DFT results

the gas-phase ligand exchange ZrCl4 + In(CH3)3 → Zr(CH3)Cl3 + In(CH3)2Cl | collision-limit rate theory on ωB97M-V//ωB97X-D3(BJ) (remark: not checked against measurements; no saddle was found, and the real rate may be far lower) | log₁₀ of an upper limit to the reaction efficiency per collision at 100 °C in the high-pressure limit -2.5 | log₁₀ of an upper limit to the reaction efficiency per collision at 200 °C in the high-pressure limit -1.8 | log₁₀ of an upper limit to the reaction efficiency per collision at 300 °C in the high-pressure limit -1.4 | log₁₀ of an upper limit to the reaction efficiency per collision at 400 °C in the high-pressure limit -1.1